First-principles data

r²SCAN+D3(BJ) gives Ga2TeSe [P63mc] a unit-cell parameter a of 3.920 Å and a length of lattice vector c of 16.59 Å.
PBEsol predicts that a neutral missing O atom (next to 1 P) in TaLi2PO6 [R3, #146] (40-atom cell) has a calculated max. energy gap near EF of 2.577 eV and a calculated HOMO-LUMO energy gap ΔEHL of 2.577 eV.
PBE predicts that β-gallium sesquioxide has a separation of the closest pair of atoms of 1.859 Å.
PBE+D3(BJ) predicts that strontium boride (110) [Pm-3m, #221] (14.8 Å film) (remark: doubtful: it includes the strain energy of another functional's geometry) has an E_surf of 3.22 J/m².
PBE gives substitutional Nb on the Ti site in ordered Hf0.5Ti0.5Si2 [F222, #22] (1 in 6) a unit-cell parameter a of 4.938 Å, a b lattice parameter of 8.465 Å, a length of lattice vector c of 8.769 Å, a mean dopant-site bond length (CN = 10) of 2.768 Å and a ΔV_atom/V_atom of 0.145 %.
PBEsol predicts that FePtPdNi [Pmmm] has a unit-cell parameter a of 3.623 Å, a b lattice parameter of 3.785 Å and a length of lattice vector c of 3.805 Å.
PBEsol predicts that Sb substituting for Mg (site 2 of 3) in Mg3Al2O6 [R3m] (1 in 12) has a unit-cell parameter a of 3.156 Å, a length of lattice vector c of 41.32 Å, a mean dopant-site bond length (CN = 4) of 2.199 Å and a ΔV_atom/V_atom of 2.793 %.
PBE gives Sn substituting for Ga (6-fold site) in GaAlGeO5 [Pc] (1 in 4) a substitution energy of 2.35 eV.
PBE predicts that substitutional Pb on the Ta site in NbTa2C3 [P-3m1, #164] (1 in 8) has a N(E) within ~0.4 eV of EF of 0.309 states/eV per atom.
PBE gives MoSi2-type Pd2Hf a N(E) within ~0.2 eV of EF of 0.618 states/eV per atom.
PBE gives substitutional Mo on the Nb site in NbTiSi2 [Immm, #71] (1 in 8) a unit-cell parameter a of 3.555 Å, a b lattice parameter of 4.540 Å, a length of lattice vector c of 7.532 Å, a mean dopant-site bond length (CN = 12) of 2.782 Å and a ΔV_atom/V_atom of -0.674 %.
PBEsol+SOC predicts that ordered InP0.5Sb0.5 [R-3m, #166] has a calculated bandgap energy of 0.00 eV.
r²SCAN gives IrPd (10-11) [R-3m, #166] (9.4 Å film) (remark: doubtful: it includes the strain energy of another functional's geometry) an E_surf of 2.10 J/m².
PBE predicts that dipotassium monosulfide (111) [Fm-3m, #225] (12.7 Å film) (remark: doubtful: it includes the strain energy of another functional's geometry) has an E_surf of 0.17 J/m².
When Co (Fm-3m) is measured, the mean surface energy is 1.95 J/m² (solid at melting point). EAM (force field) gives dhcp cobalt metal (0001) (6.0 Å film) an E_surf of 2.40 J/m².
optB88-vdW predicts that an isolated sheet of Hf2TiS6 has an electron affinity of 5.91 eV.
Measurements on WO3 (P21/c) find an electron affinity of 6.4 eV. PBEsol gives tetragonal tungstia (100) [P4/ncc, #130] (5.3 Å film) an electron affinity of 5.87 eV.
MACE-MPA-0 (machine-learned potential) gives Sn2SeO3 [R-3m, #166] a formation enthalpy of -1.27 eV atom⁻¹.
When bulk BN (cubic, F-43m) is measured, the band gap is 6.0 eV (uncertainty 0.5 eV, X-ray emission spectra). PBEsol predicts that cubic boron nitride (110) (8.9 Å film) has a calculated bandgap energy of 2.22 eV.
PBE predicts that substitutional I on the Te site (6-fold site) in a sheet of AlInSTe2 (25% I) has a z_max − z_min of the atomic positions of 7.032 Å, a mean dopant-site bond length (CN = 6) of 3.188 Å and a change in the in-plane area per atom of 2.271 %.
PBE gives an isolated sheet of Si3H (with F for the outermost H) an ionization potential of 6.64 eV.
PET-OMat-S (machine-learned potential) gives Sn2CuAu [Pnnm, #58] a V/N of 21.8 Å3/atom.
PBE gives the (100) surface of Ga2AlNP2 [Imm2] (7.2 Å film) an electron affinity of 4.57 eV.
LDA predicts that TiGeSi (110) [F222, #22] (6.4 Å film) has a N(E) within ~0.2 eV of EF of 0.484 states/eV per atom.
optB88-vdW gives an isolated sheet of platinum disulphide [P-3m1, #164] (1 layer) a calculated Eg (direct) of 1.877 eV.
PBEsol gives monoclinic cobalt monogermanide (100) [C2/m, #12] (5.7 Å film) an E_surf of 2.04 J/m².
HSE06@PBE gives NbTaO5 (010) [P21/m, #11] (7.7 Å film) an ionization potential of 7.69 eV.
PBE predicts that Mo3Nb2 (100) [C2/m, #12] (13.1 Å film) has an E_surf of 2.87 J/m².
LDA gives AlAg2SrSb [I4mm, #107] (remark: without LO-TO splitting) a top zone-centre optical mode of 310 cm^-1.
PBE0@PBE predicts that the (001) surface of BaSeS3 [P21/m] (6.8 Å film) has a calculated bandgap energy of 2.97 eV.
PBE gives a neutral Cu-on-Ni antisite in NiCu3 [Cmmm] (32-atom cell, Cu-rich) (remark: doubtful: it includes the strain energy of another functional's geometry) a formation energy E_f of 0.10 eV.
r²SCAN+D4 predicts that a neutral Mg vacancy in spinel MgIn2O4 [Fd-3m] (28-atom cell) has a calculated max. energy gap near EF of 2.058 eV and a calculated HOMO-LUMO energy gap ΔEHL of 0.271 eV.